crystal & system & method & remark & net GPC (Al, 300 °C) [atoms/nm²] & net GPC (Ru, 300 °C) [atoms/nm²] & net GPC (Al, 400 °C) [atoms/nm²] & net GPC (Ru, 400 °C) [atoms/nm²] \\
\hline
thermal ALD of RuAl on Al-terminated RuAl(100) from RuF5, then AlH3(N(CH3)3) & doses: 10 Pa for 2 s then 100 Pa for 10 s, with 5 s purges & a mean-field microkinetic model on RPBE//rev-vdW-DF2 (worse than guessing on published processes) & this model missed its lab check; some by-products' volatility is assumed; saturation is unsure, as dense layers rebuild the surface; the cycles deposit an excess of the co-reactant's metal, off the film's composition; the amount may depend on the film's assumed reach; the co-reactant alone keeps depositing its own metal & 940 & 6.9 & 51000 & 8.1 \\